We ran PBE on a C2SiV(11-20) slab (P3m1) (7.8-Å-thick slab) and found that its ionization potential is 4.39 eV.
We ran HSE06@PBE on a Ga2InN3(010) slab (Imm2) (15.0-Å-thick slab) and found that its E_vac − E_CBM is 4.94 eV.
We ran PBEsol on a fergusonite NbO4Y(010) slab (C2/c) (10.9-Å-thick slab) and found that its ionization potential is 7.11 eV.
We ran r2SCAN+rVV10 on a marcasite-type P2Ru(110) slab (7.7-Å-thick slab) (remark: doubtful: it includes the strain energy of another functional's geometry) and found that its surface energy γ is 2.34 J/m^2.
When an alpha-quartz GeO2(0001) slab (7.7-Å-thick slab) is calculated with HSE06, the computed smallest direct gap is 4.267 eV. As measured, bulk GeO2 (hexagonal, quartz type, P3121) has a band gap of 6.6 eV.
When Bi substituting for Sn in GeSi2C2Sn (I-4m2) (1 in 5) is calculated with revTPSS, the DOS near E_F (about ±0.4 eV) is 0.160 states/eV per atom.
We ran GFN1-xTB (tight binding) on Al6BGaP8 (P1) and found that its longitudinal sound velocity v_l (polycrystalline) is 7.100 km s⁻¹, its polycrystalline shear wave velocity is 3.943 km s⁻¹ and its Debye characteristic temperature from elastic data is 479.2 K.
We ran PBE on a wurtzite InP(10-10) slab (14.4-Å-thick slab) and found that its E_vac − E_CBM is 4.46 eV. As measured, InP (cubic, F-43m) has an electron affinity of 4.38 eV.